hexagonal K₅AuP₂ in #194 was studied in r²SCAN + spin-orbit coupling, where its valence spin splitting equals 0.00 meV, its valence spin splitting coefficient α equals 0.00 eV Å, its conduction spin splitting equals 0.00 meV and its conduction spin splitting coefficient α equals 0.00 eV Å. triclinic C₂₂H₂₈Cd₂Cl₂N₄O₆ in #2 was studied in r²SCAN + spin-orbit coupling, where its valence spin splitting equals 0.00 meV, its valence spin splitting coefficient α equals 0.00 eV Å, its conduction spin splitting equals 0.00 meV and its conduction spin splitting coefficient α equals 0.00 eV Å. monoclinic RbKTeSe₄ in #8 was studied in r²SCAN + spin-orbit coupling, where its valence spin splitting equals 0.00 meV and its conduction spin splitting equals 16 meV. Within r²SCAN + spin-orbit coupling, monoclinic C₄H₈BF₄LiO in #14 is found to have a valence spin splitting of 0.00 meV, a valence spin splitting coefficient α of 0.00 eV Å, a conduction spin splitting of 0.00 meV and a conduction spin splitting coefficient α of 0.00 eV Å. orthorhombic dicesium pentasulfide (Cs₂S₅) in #19 was studied in r²SCAN + spin-orbit coupling, where its valence spin splitting equals 10 meV and its conduction spin splitting equals 1 meV. tetragonal Ba₂HCl₂F in #129 was studied in r²SCAN + spin-orbit coupling, where its valence spin splitting equals 0.00 meV, its valence spin splitting coefficient α equals 0.00 eV Å, its conduction spin splitting equals 0.00 meV and its conduction spin splitting coefficient α equals 0.00 eV Å. Within r²SCAN + spin-orbit coupling, orthorhombic Cs₃RbBr₄ in #65 is found to have a valence spin splitting of 0.00 meV, a valence spin splitting coefficient α of 0.00 eV Å, a conduction spin splitting of 0.00 meV and a conduction spin splitting coefficient α of 0.00 eV Å. InGaSeS2 in Cmc21 was studied in r²SCAN + spin-orbit coupling, where its valence spin splitting equals 3 meV and its conduction spin splitting equals 0.00 meV. monoclinic MgSbO₂Cl in #11 was studied in r²SCAN + spin-orbit coupling, where its valence spin splitting equals 0.00 meV, its valence spin splitting coefficient α equals 0.00 eV Å, its conduction spin splitting equals 0.00 meV and its conduction spin splitting coefficient α equals 0.00 eV Å. monoclinic Na₂Cu₂Zr₃S₈ in #12 was studied in r²SCAN + spin-orbit coupling, where its valence spin splitting equals 0.00 meV, its valence spin splitting coefficient α equals 0.00 eV Å, its conduction spin splitting equals 0.00 meV and its conduction spin splitting coefficient α equals 0.00 eV Å. Within r²SCAN + spin-orbit coupling, C8H4Cu3IN8 in C2/m is found to have a valence spin splitting of 0.00 meV, a valence spin splitting coefficient α of 0.00 eV Å, a conduction spin splitting of 0.00 meV and a conduction spin splitting coefficient α of 0.00 eV Å. Within r²SCAN + spin-orbit coupling, triclinic C₁₅H₁₂O₇ in #2 is found to have a valence spin splitting of 0.00 meV, a valence spin splitting coefficient α of 0.00 eV Å, a conduction spin splitting of 0.00 meV and a conduction spin splitting coefficient α of 0.00 eV Å. Within r²SCAN + spin-orbit coupling, monoclinic sodium tripolyphosphate (Na₅P₃O₁₀) in #15 is found to have a valence spin splitting of 0.00 meV, a valence spin splitting coefficient α of 0.00 eV Å, a conduction spin splitting of 0.00 meV and a conduction spin splitting coefficient α of 0.00 eV Å. Within r²SCAN + spin-orbit coupling, monoclinic CsLaCdO₃ in #11 is found to have a valence spin splitting of 0.00 meV, a valence spin splitting coefficient α of 0.00 eV Å, a conduction spin splitting of 0.00 meV and a conduction spin splitting coefficient α of 0.00 eV Å. Within r²SCAN + spin-orbit coupling, triclinic C₁₁H₁₂O₅S in #2 is found to have a valence spin splitting of 0.00 meV, a valence spin splitting coefficient α of 0.00 eV Å, a conduction spin splitting of 0.00 meV and a conduction spin splitting coefficient α of 0.00 eV Å. Within r²SCAN + spin-orbit coupling, AgBiW2O8 in C2/m is found to have a valence spin splitting of 0.00 meV, a valence spin splitting coefficient α of 0.00 eV Å, a conduction spin splitting of 0.00 meV and a conduction spin splitting coefficient α of 0.00 eV Å. triclinic SbI₃Cl₈ in #2 was studied in r²SCAN + spin-orbit coupling, where its valence spin splitting equals 0.00 meV, its valence spin splitting coefficient α equals 0.00 eV Å, its conduction spin splitting equals 0.00 meV and its conduction spin splitting coefficient α equals 0.00 eV Å. monoclinic C₃H₆ClNO in #14 was studied in r²SCAN + spin-orbit coupling, where its valence spin splitting equals 0.00 meV, its valence spin splitting coefficient α equals 0.00 eV Å, its conduction spin splitting equals 0.00 meV and its conduction spin splitting coefficient α equals 0.00 eV Å. Within r²SCAN + spin-orbit coupling, monoclinic cesium fluorosulfate (CsSO₃F) in #14 is found to have a valence spin splitting of 0.00 meV, a valence spin splitting coefficient α of 0.00 eV Å, a conduction spin splitting of 0.00 meV and a conduction spin splitting coefficient α of 0.00 eV Å. Within r²SCAN + spin-orbit coupling, MgTeO3 in Pnma is found to have a valence spin splitting of 0.00 meV, a valence spin splitting coefficient α of 0.00 eV Å, a conduction spin splitting of 0.00 meV and a conduction spin splitting coefficient α of 0.00 eV Å. orthorhombic Ca₄Si₃O₉(OH)₂ in #40 was studied in r²SCAN + spin-orbit coupling, where its valence spin splitting equals 1 meV and its conduction spin splitting equals 0.00 meV. Within r²SCAN + spin-orbit coupling, orthorhombic Zn₃BeO₄ in #31 is found to have a valence spin splitting of 0.00 meV and a conduction spin splitting of 0.00 meV. Within r²SCAN + spin-orbit coupling, monoclinic GeHF₅ in #9 is found to have a valence spin splitting of 0.00 meV and a conduction spin splitting of 0.00 meV. tetragonal K₂CaMgSb₂ in #115 was studied in r²SCAN + spin-orbit coupling, where its valence spin splitting equals 0.00 meV, its conduction spin splitting equals 0.00 meV and its conduction spin splitting coefficient α equals 0.08 eV Å. Within r²SCAN + spin-orbit coupling, orthorhombic Cs₂PdBr₂F₂ in #25 is found to have a valence spin splitting of 64 meV, a valence spin splitting coefficient α of 0.24 eV Å and a conduction spin splitting of 0.00 meV. orthorhombic K₅NaO₂Cl₂ in #38 was studied in r²SCAN + spin-orbit coupling, where its valence spin splitting equals 0.00 meV and its conduction spin splitting equals 0.00 meV. Within r²SCAN + spin-orbit coupling, triclinic C₁₃H₁₁ClO₃S in #2 is found to have a valence spin splitting of 0.00 meV, a valence spin splitting coefficient α of 0.00 eV Å, a conduction spin splitting of 0.00 meV and a conduction spin splitting coefficient α of 0.00 eV Å. triclinic Ba₂(Se₂O₅)(SeO₃) in #2 was studied in r²SCAN + spin-orbit coupling, where its valence spin splitting equals 0.00 meV, its valence spin splitting coefficient α equals 0.00 eV Å, its conduction spin splitting equals 0.00 meV and its conduction spin splitting coefficient α equals 0.00 eV Å. Within r²SCAN + spin-orbit coupling, rhombohedral Lu₂CI₂ in #166 is found to have a valence spin splitting of 0.00 meV, a valence spin splitting coefficient α of 0.00 eV Å, a conduction spin splitting of 0.00 meV and a conduction spin splitting coefficient α of 0.00 eV Å. Within r²SCAN + spin-orbit coupling, monoclinic C₄H₁₄O₆P₂Sn in #14 is found to have a valence spin splitting of 0.00 meV, a valence spin splitting coefficient α of 0.00 eV Å, a conduction spin splitting of 0.00 meV and a conduction spin splitting coefficient α of 0.00 eV Å. Within r²SCAN + spin-orbit coupling, TlAg2ICl2 in P21/m is found to have a valence spin splitting of 0.00 meV, a valence spin splitting coefficient α of 0.00 eV Å, a conduction spin splitting of 0.00 meV and a conduction spin splitting coefficient α of 0.00 eV Å. rhombohedral BaZn₂(SeO₃)₂Cl₂ in #166 was studied in r²SCAN + spin-orbit coupling, where its valence spin splitting equals 0.00 meV, its valence spin splitting coefficient α equals 0.00 eV Å, its conduction spin splitting equals 0.00 meV and its conduction spin splitting coefficient α equals 0.00 eV Å.